hexafluoroacetylacetone (enol) adsorbed on α-cristobalite SiO2(101) with 4.9 Si-CH3 per nm², non-dissociative adsorption, θ = 0.61 nm⁻² / HSE06-D3//r²SCAN+rVV10 (remark: not checked against measurements) / adsorption energy, defined as E(adsorbate/surface) − E(surface) − E(free adsorbate): -0.38 eV